Simulation summary

Within r²SCAN, a near-interface Al-O bond (regular, non-defective) in the Al2O3/Ge(001) stack (0.9 Å into the amorphous Al2O3 from interface 1, the upper (001) face of Ge against Al2O3, total charge 0, reaction: Al-O + HF → Al-F + H-O) (remark: one path at one site in one model; not checked against measurements) is found to have an energy of the initial state relative to the neutral site alone and HF in the gas of -0.46 eV.
near-interface oxygen vacancy in a-Al2O3/a-SiO2 (0.9 Å into the amorphous SiO2 from interface 1, total charge 0, reaction: Si-Si + HF → Si-F + H-Si) was studied in r2SCAN+rVV10 (remark: one path at one site in one model; not checked against measurements), where its energy of the initial state relative to the neutral site alone and HF in the gas equals -0.50 eV, its energy of the transition state relative to the neutral site alone and HF in the gas equals 1.31 eV and its energy of the final state relative to the neutral site alone and HF in the gas equals -0.54 eV.
Within r2SCAN+rVV10, an O vacancy near the interface of HfO2/SiO2 on Si(110) (0.5 Å into the amorphous SiO2 from interface 1, the upper (110) face of Si against SiO2, total charge 0, reaction: Si-Si + HF → Si-F + H-Si) (remark: one path at one site in one model; not checked against measurements) is found to have an energy of the initial state relative to the neutral site alone and HF in the gas of 0.96 eV, an energy of the transition state relative to the neutral site alone and HF in the gas of 1.18 eV and an energy of the final state relative to the neutral site alone and HF in the gas of -1.35 eV.
a regular Si-O bond near the interface of Si4O5N2 on Si(001) (1.4 Å into the amorphous Si4O5N2 from interface 1, total charge 0, reaction: among the atoms of Si-O + HF, a step that breaks F-H and forms Si-F and O-H) was studied in HSE (remark: one path at one site in one model; not checked against measurements), where its energy of the initial state relative to the neutral site alone and HF in the gas equals -0.28 eV and its energy of the final state relative to the neutral site alone and HF in the gas equals 0.30 eV.
Within HISS, near-interfacial oxygen vacancy in the SiO2/Si(001) system (0.1 Å into the Si from interface 1, total charge 0, reaction: Si-Si + HF → Si-F + H-Si) (remark: one path at one site in one model; not checked against measurements) is found to have an energy of the initial state relative to the neutral site alone and HF in the gas of -0.28 eV, an energy of the transition state relative to the neutral site alone and HF in the gas of 1.39 eV and an energy of the final state relative to the neutral site alone and HF in the gas of -0.85 eV.